{"formula": "TiSn4S10", "sg": "P-3m1", "case": "Al substituting for Sn (site 2 of 2), 1 in 16", "xc": "r2SCAN+rVV10", "total magnetic moment per cell [μB]": 1, "max. atomic spin moment ms [μB]": 0.092}
{"formula": "K2MnHgCl6", "sg": "P-1, No. 2", "case": "(110) slab, thickness t = 10.8 Å", "xc": "r2SCAN+rVV10", "remark": "not the ground state", "conduction band minimum below the vacuum level [eV]": 4.11}
{"formula": "La2RuIrP2O2", "sg": "P-4m2, No. 115", "case": "neutral vacancy on the P sublattice, supercell of 32 atoms", "xc": "r2SCAN", "average outward breathing displacement of the defect's nearest neighbours [Å]": 0.046, "maximum host-atom displacement Δr_max [Å]": 0.064}
{"formula": "BaHBr2", "sg": "P2/m, No. 10", "xc": "optPBE-vdW", "bulk modulus [GPa]": 26}
{"formula": "Pd8InAl2", "sg": "P-1, No. 2", "case": "neutral vacancy on the Al sublattice, supercell of 33 atoms", "xc": "HISS", "electronic density of states near the Fermi level (within about 0.4 eV) [states/eV per atom]": 0.257}
{"formula": "BaMgCuAs2", "sg": "I-4m2, No. 119", "case": "(100) slab, thickness t = 6.3 Å", "xc": "r2SCAN", "electronic density of states near the Fermi level (within about 0.2 eV) [states/eV per atom]": 0.373}
{"formula": "ScTaAl4", "sg": "F-43m, No. 216", "case": "neutral Sc on the Al site, 24-atom simulation cell, with respect to the elemental phases", "xc": "MACE-MPA-0 (machine-learned potential)", "E_f [eV]": 1.03}
{"formula": "Sr2Au3AgAl4", "sg": "C222, No. 21", "case": "Cd-for-Al substitution (site 3 of 3), substituted fraction x = 1/12", "xc": "LDA", "electronic density of states near the Fermi level (within about 0.4 eV) [states/eV per atom]": 0.482}
{"formula": "Zr3WN6", "sg": "Cmc21, No. 36", "case": "neutral vacancy on the N sublattice (site 3 of 4), 40-atom simulation cell, with respect to the elemental phases", "xc": "optB88-vdW", "remark": "doubtful: it includes the strain energy of another functional's geometry", "E_f [eV]": 2.77}
{"formula": "ordered AgGaS0.5Te1.5", "sg": "C2, No. 5", "case": "neutral vacancy on the Ga sublattice, supercell of 32 atoms", "xc": "PBEsol", "calculated widest gap in the density of states around EF [eV]": 0.420, "calculated electronic gap between occupied and empty levels [eV]": 0.000}
{"formula": "ordered Ga1.5Al1.5N2As", "sg": "P3m1, No. 156", "case": "neutral vacancy on the As sublattice (next to 3 Al and 1 Ga), supercell of 36 atoms", "xc": "r2SCAN+SOC", "electronic density of states near the Fermi level (within about 0.4 eV) [states/eV per atom]": 0.100}
{"formula": "Cd3STe2", "sg": "Imm2, No. 44", "xc": "Stillinger-Weber (force field)", "atomic volume [Å^3/atom]": 30.7}
{"formula": "MgZn2WN4", "sg": "I-42m", "xc": "r2SCAN", "calculated E_gap [eV]": 2.67}
{"formula": "Ba2CdBi2", "sg": "Cmc21", "case": "(100) surface, 7.5 Å film", "xc": "r2SCAN+rVV10", "specific surface energy [J m⁻²]": 0.76}
{"formula": "Y4As3Te", "sg": "Pmmm, No. 47", "case": "I-for-Te substitution, substituted fraction x = 1/4", "xc": "r2SCAN+rVV10", "remark": "doubtful", "substitution energy [eV]": 1.05}
{"formula": "AuSnBi", "sg": "F-43m, No. 216", "case": "(110) slab, thickness t = 7.2 Å", "xc": "vdW-DF-C09", "remark": "doubtful: the k-mesh, or the interpolation on it, may be too coarse", "work function Φ [eV]": 4.23}
{"formula": "IrSn", "sg": "P-3m1, No. 164", "case": "Ta-for-Sn substitution, substituted fraction x = 1/18", "xc": "r2SCAN", "electronic density of states near the Fermi level (within about 0.4 eV) [states/eV per atom]": 0.381}
{"formula": "Y3Te2Se", "sg": "I4/mmm, No. 139", "case": "(110) slab, thickness t = 11.8 Å", "xc": "PBEsol", "specific surface energy [J m⁻²]": 0.42}
{"formula": "copper(II) selenate", "sg": "Pnma, No. 62", "case": "Br-for-O substitution (1-fold site), substituted fraction x = 1/32", "xc": "PBEsol", "remark": "doubtful", "electronic density of states near the Fermi level (within about 0.4 eV) [states/eV per atom]": 0.213, "spin polarisation of the electronic states near the Fermi level [%]": -27.26, "total magnetic moment per cell [μB]": 2.946, "max. atomic spin moment ms [μB]": 0.548}
{"formula": "Hf2AlC MAX phase", "sg": "P63/mmc, No. 194", "case": "(10-10) slab, thickness t = 14.0 Å", "xc": "PBEsol", "work function Φ [eV]": 3.92}
{"formula": "ThSi2-type yttrium disilicide", "sg": "I41/amd, No. 141", "case": "Pb-for-Y substitution, substituted fraction x = 1/10", "xc": "r2SCAN", "electronic density of states near the Fermi level (within about 0.4 eV) [states/eV per atom]": 0.402}
{"formula": "BaSr4La", "sg": "Amm2, No. 38", "xc": "r2SCAN+SOC", "electronic density of states near the Fermi level (within about 0.4 eV) [states/eV per atom]": 1.681}
{"formula": "L21 Co2FeAl", "case": "vanadium-for-Co substitution, substituted fraction x = 1/16", "xc": "LDA", "remark": "doubtful: it includes the strain energy of another functional's geometry", "substitution energy [eV]": 0.59}
{"formula": "CaZn2Al2", "sg": "I4/mmm", "xc": "LDA", "electronic density of states near the Fermi level (within about 0.4 eV) [states/eV per atom]": 0.333, "G_VRH [GPa]": 44.79, "polycrystalline Young's modulus (Hill) [GPa]": 111.9, "VRH Poisson's ratio": 0.249, "polycrystalline longitudinal elastic wave velocity vl [km/s]": 5.685, "polycrystalline shear wave velocity [km/s]": 3.288}